Calculated properties

Formula	System	Method	Remark	Result
gaseous CuCl(CNMe)	name: chloro(methyl isocyanide)copper	ωB97M-V//ωB97X-D3(BJ)	not checked against measurements; unsure, as CCSD(T) disagrees; the double hybrid and the other functionals disagree	adiabatic ionization energy 8.98 eV
gaseous BH2(tBu)	name: (tert-butyl)borane	CCSD(T)//ωB97X-D3(BJ)	not checked against measurements	adiabatic ionization energy (the cation is rearranged) 9.24 eV
gaseous CHFClI	name: chlorofluoroiodomethane	r2SCAN-D4//ωB97X-D3(BJ)	-	adiabatic ionization energy 9.67 eV
gaseous PMe2(iPr)	name: isopropyldimethylphosphine	CCSD(T)//ωB97X-D3(BJ)	not checked against measurements	adiabatic ionization energy 7.69 eV
gaseous AsFBr2	name: dibromofluoroarsine	B2GP-PLYP-D3(BJ)//ωB97X-D3(BJ)	not checked against measurements	adiabatic ionization energy 10.25 eV; vertical electron affinity 0.28 eV; adiabatic electron affinity 1.83 eV; anion vertical detachment energy 3.73 eV
gaseous CuCp(SMe2)	name: (cyclopentadienyl)(dimethyl sulfide)copper	r2SCAN-D4//ωB97X-D3(BJ)	not checked against measurements	adiabatic ionization energy 6.67 eV; adiabatic electron affinity (the anion is in loosely held pieces) 0.27 eV
gaseous CuCl	name: copper monochloride	r2SCAN-D4//ωB97X-D3(BJ)	not checked against measurements	adiabatic ionization energy 9.83 eV; vertical electron affinity 1.55 eV; adiabatic electron affinity 1.56 eV; anion vertical detachment energy 1.73 eV
gaseous FeI2(CO)3	name: tricarbonyldiiodoiron	r2SCAN-D4//ωB97X-D3(BJ)	not checked against measurements; a ground state's spin is unsure; lacks the spin-orbit correction	adiabatic ionization energy (the cation is rearranged) 8.69 eV
gaseous Fe(Me-amd)	name: (N,N'-dimethylacetamidinato)iron	ωB97M-V//ωB97X-D3(BJ)	not checked against measurements; a ground state's spin is unsure	adiabatic ionization energy 5.74 eV
gaseous AsCl3	name: arsenic trichloride	PBE0-D3(BJ)//ωB97X-D3(BJ)	not checked against measurements	adiabatic ionization energy 10.25 eV; adiabatic electron affinity 1.81 eV; anion vertical detachment energy 3.80 eV
gaseous ZrCl2(OCH2CF3)	name: dichloro(2,2,2-trifluoroethoxo)zirconium	ωB97M-V//ωB97X-D3(BJ)	not checked against measurements	adiabatic ionization energy (the cation is rearranged) 6.85 eV
gaseous RuO2Cl2	name: dichlorodioxoruthenium	B2GP-PLYP-D3(BJ)//ωB97X-D3(BJ)	not checked against measurements; spin-contaminated	adiabatic ionization energy 11.02 eV
gaseous Rh(CO)2(NO)	name: dicarbonyl(nitrosyl)rhodium	B2GP-PLYP-D3(BJ)//ωB97X-D3(BJ)	not checked against measurements	adiabatic ionization energy 8.76 eV
gaseous Pt(CO)2(OH2)	name: aquadicarbonylplatinum	ωB97M-V//ωB97X-D3(BJ)	not checked against measurements; a structure keeps a stray imaginary mode	adiabatic ionization energy 7.75 eV
gaseous GeCl2(NC4H8)	name: dichloro(pyrrolidino)germanium	ωB97M-V//ωB97X-D3(BJ)	not checked against measurements	adiabatic ionization energy 7.19 eV
gaseous ReOF2	name: difluorooxorhenium	B2GP-PLYP-D3(BJ)//ωB97X-D3(BJ)	not checked against measurements; a ground state's spin is unsure	adiabatic ionization energy 9.72 eV; adiabatic electron affinity 1.54 eV
gaseous Ir(OAc)	name: (acetato)iridium	r2SCAN-D4//ωB97X-D3(BJ)	not checked against measurements; a ground state's spin is unsure	adiabatic ionization energy 7.63 eV; vertical electron affinity 1.36 eV; adiabatic electron affinity (the anion is rearranged) 1.89 eV; anion vertical detachment energy (the anion is rearranged) 2.21 eV
gaseous RuEt(CO)	name: carbonyl(ethyl)ruthenium	PBE0-D3(BJ)//ωB97X-D3(BJ)	not checked against measurements; a ground state's spin is unsure	adiabatic ionization energy (the cation is rearranged) 7.03 eV; adiabatic electron affinity 0.76 eV; anion vertical detachment energy 0.78 eV
gaseous Rh(NMe2)3	name: tris(dimethylamido)rhodium	PBE0-D3(BJ)//ωB97X-D3(BJ)	not checked against measurements; a structure keeps a stray imaginary mode	adiabatic ionization energy 6.57 eV
gaseous YEtCl	name: chloro(ethyl)yttrium	ωB97M-V//ωB97X-D3(BJ)	not checked against measurements	adiabatic ionization energy (the cation is rearranged) 5.67 eV
gaseous Si(SiMe3)F2	name: difluoro(trimethylsilyl)silicon	r2SCAN-D4//ωB97X-D3(BJ)	-	adiabatic ionization energy 6.86 eV
gaseous NiF(acac)	name: (acetylacetonato)fluoronickel	PBE0-D3(BJ)//ωB97X-D3(BJ)	not checked against measurements; a ground state's spin is unsure	adiabatic ionization energy 8.78 eV
gaseous GeCl3Br	name: bromotrichlorogermane	r2SCAN-D4//ωB97X-D3(BJ)	not checked against measurements	adiabatic ionization energy 10.63 eV; vertical electron affinity 1.00 eV; adiabatic electron affinity 2.22 eV; anion vertical detachment energy 3.54 eV
gaseous FeOBr2	name: dibromooxoiron	ωB97M-V//ωB97X-D3(BJ)	not checked against measurements	adiabatic ionization energy (the cation is rearranged) 9.37 eV; vertical electron affinity 3.80 eV; adiabatic electron affinity 4.34 eV